Calculated properties

| Compound | Symmetry | Case | Theory | Result | experiment |
|---|---|---|---|---|---|
| WC-type TaC | - | - | PET-MAD-S 1.6 (machine-learned potential) | lowest optical phonon at the zone centre (negative if imaginary) 429.3 cm⁻¹ | - |
| Ba2NbZrO6 | P4/mmm | - | DFT-PBEsol | volume 14.2 Å³/atom | - |
| Cd2HgZnS4 | P3m1 | P3m1 order with 40% unlike pairs | DFT-PBEsol | volume 23.5 Å³/atom | - |
| Ag2SiO3 | Cmcm | - | DFT-PBE | density 5.241 g/cm³; mean distance to the nearest neighbour 1.819 Å; lattice constant a 9.758 Å; lattice constant b 6.831 Å; lattice constant c 5.548 Å; mean distance from the Ag site to its 4 nearest neighbours 2.468 Å | Ag2SiO3 (orthorhombic, P212121): density = 6070 kg/m³ |
| MnBr2 | C2/m | - | WC | net magnetic moment 0.00 μB/atom | - |
| Hf2Ti2NbN5 | Cm | - | DFT-PBEsol | volume 10.4 Å³/atom | - |
| Na2GeO3 | Cmc2_1 | lattice fixed to that of Na2SiO3 | DFT-PBEsol | calculated smallest direct gap 3.515 eV | - |
| ScGaIn2O6 | R3 | applied [11-20]–[0001] shear of +3.6% | DFT-PBEsol | energy relative to the unstrained cell 3.208 meV/atom; shear stress 2.427 GPa | - |
| CsPbClI2 | Pmmm | - | PET-OMat-S (machine-learned potential) | lowest optical phonon at the zone centre (negative if imaginary) -32.45 cm⁻¹ | - |
| Fe2CoMn | P4/mmm | - | MACE-MPA-0 (machine-learned potential) | elastic constant C44 119.2 GPa | - |
| Zn2SeTe | R3m | - | DFT-PBE | elastic constant C33 93.34 GPa; elastic constant C44 21.27 GPa; Poisson's ratio (Hill average) 0.286; longitudinal speed of sound in a polycrystal 3.913 km/s; transverse speed of sound in a polycrystal 2.142 km/s; elastic Debye temperature 238.5 K | - |
| VTe2 | - | freestanding sheet | DFT-PBE | net magnetic moment 0.42 μB/atom | - |
| GeAs2S2Te2 | Imm2 | - | DFT-PBE | volume 27.4 Å³/atom | - |
| NbMoSe2S2 | P3m1 | - | DFT-PBE | density of states at the Fermi level 0.499 states/eV per atom | - |
| ordered HgS0.5Se0.5 | P3m1 | - | DFT-r2SCAN | volume 27.9 Å³/atom | - |
| BaMnSb2 | I4/mmm | under uniaxial strain of +1.5% in the [110] direction | DFT-PBEsol | lattice constant a 4.413 Å; lattice constant c 23.96 Å; density 6.204 g/cm³; mean distance to the nearest neighbour 2.999 Å; shortest distance from Ba to its first shell of neighbours 3.524 Å; longest distance from Ba to its first shell of neighbours 3.906 Å | unstrained BaMnSb2 (D023, I4/mmm): a = 4.53, c = 24.34 Å |
| Ba3Mg2Hf3Sb10 | Amm2 | - | DFT-PBE | density 7.211 g/cm³; mean distance to the nearest neighbour 3.004 Å; lattice constant a 6.563 Å; lattice constant b 16.60 Å; lattice constant c 9.360 Å; mean distance from the Hf site to its first shell of neighbours 3.221 Å | - |
| rhombohedral BaTiO3 | R3m | - | DFT-PBEsol | static dielectric constant 49.5 | static permittivity = 500 (trigonal perovskite, 173 to 203 K, approximate, below 100 MHz) |
| AuInSn2 | P-3m1 | - | PET-OMat-S (machine-learned potential) | shear modulus (Hill average) 6.82 GPa; Young's modulus (Hill average) 19.00 GPa; elastic constant C11 44.48 GPa; elastic constant C12 33.56 GPa; elastic constant C13 25.36 GPa; elastic constant C33 28.32 GPa | - |
| SnHfO4 | P-42_1m | under uniaxial strain of +1.5% in the [110] direction | DFT-PBEsol | calculated band gap 2.48 eV | - |
| BaCd2S3 | Cmmm | - | DFT-PBEsol | density 4.693 g/cm³; mean distance to the nearest neighbour 2.627 Å; lattice constant a 5.199 Å; lattice constant b 15.07 Å; lattice constant c 4.139 Å; mean distance from the Ba site to its 8 nearest neighbours 3.287 Å | - |
| Ba4Zr3SnO12 | P4/mmm | -1% (001) biaxial strain | DFT-PBEsol | lattice constant a 4.131 Å; lattice constant c 16.70 Å; density 6.603 g/cm³; mean distance to the nearest neighbour 2.236 Å; shortest distance from Ba to its first shell of neighbours 2.907 Å; longest distance from Ba to its first shell of neighbours 2.957 Å | - |
| LaOH | Fddd | P = 3 GPa | r2SCAN+SOC | volume 16.9 Å³/atom | - |
| Fe2Co4PbSi | R-3m | -1% biaxial strain in the (0001) plane | RPBE | density of states within about 0.2 eV of the Fermi level 0.629 states/eV per atom; spin polarisation near the Fermi level -27.33 %; largest spin moment on one atom 2.736 μB | - |